{"compound": "BaPd2Zn2", "space_group": "I4/mmm", "system": "(112) surface", "method": "DFT-r2SCAN", "surface energy [J/m2]": 0.77}
{"compound": "Ti3CaN (211) surface", "space_group": "P4/mmm, tetragonal", "method": "DFT-r2SCAN", "remark": "perhaps lowered by a distortion", "surface energy [J/m2]": 0.80}